DFT results

| Compound | Symmetry | System | observed | Functional | Remark | Result |
|---|---|---|---|---|---|---|
| La2S2Se | R-3m | - | - | rMS-RPBEl | doubtful | effective mass of electrons 1.46 m₀ |
| LaPS | #62 | +3% [100] uniaxial strain, lateral dimensions fixed | - | GGA-PBEsol | - | theoretical energy band gap 0.2 eV |
| AuBiIn2 | #160 | lattice fixed to that of AgIn2Bi | - | r2SCAN+D4 | - | N(E) within ~0.2 eV of EF 0.380 states/eV per atom; mean Fermi velocity ⟨vF⟩ 9.644 10⁵ m/s |
| NiF2 | Pa-3 | on the lattice of PdF2 | unstrained NiF2 (P42/mnm): band gap = 9.0 eV | HSE06 | - | theoretical energy band gap 5.7 eV |
| CoCuRuTi | #47 | - | - | PBEsol+DMFT | - | theoretical energy band gap 0.0 eV |
| NbPdSi | Pnma | -1.2% biaxial strain in the (010) plane | - | HSEsol+SOC | doubtful: the average over energy may be far from the value at the Fermi level itself, and can even change the other way | N(E) within ~0.4 eV of EF 0.423 states/eV per atom |
| AuCaHg3 | #107 | - | - | vdW-DF3-opt2 | - | theoretical energy band gap 0.0 eV |
| C2Ge3PbSi14 | #6 | (100) biaxial strain, ε = +1% | - | N12 | - | volume 19 Å³ per atom |